DFT results

monoclinic CsLaTaNbO7 (Cm, No. 8) / r2SCAN / magnetic moment: 0.00 μB per atom